First-principles data

ordered CdS0.75Te0.25 (Pm) was studied in DFT (r2SCAN) (remark: doubtful), where its static dielectric constant equals 10.
Within DFT-PBEsol, CaLa2O6Pb (R-3) is found to have a static dielectric constant of 21.
Within DFT (r2SCAN), CSi (P3m1) is found to have a static dielectric constant of 10. As measured, CSi (phase not stated, 6-layer polytype) has a static permittivity of 9.7 (given for both 3C and 6H polytypes).
Within DFT-PBEsol, BeTe2Zn (P-4m2) (-1.5% biaxial strain in the (001) plane) is found to have a static dielectric constant of 10.